DFT results

PtSn2 (P21/c), (100) surface, 12.1 Å film | GGA-PBEsol | density of states within about 0.2 eV of the Fermi level 0.490 states/eV per atom
Mo<sub>2</sub>Ru<sub>5</sub> (#166), (0001) face, d<sub>slab</sub> = 15.5 Å | r²SCAN+D3(BJ)-ATM+SOC | density of states within about 0.2 eV of the Fermi level 1.094 states/eV per atom
MnAu<sub>3</sub>, film, in (100) orientation,, approximately 8 Å thick | HSE (remark: doubtful) | density of states within about 0.2 eV of the Fermi level 0.348 states/eV per atom
NiCu<sub>2</sub>Sn<sub>4</sub> (#12), (010) face, d<sub>slab</sub> = 6.2 Å | HSE12 | density of states within about 0.2 eV of the Fermi level 0.365 states/eV per atom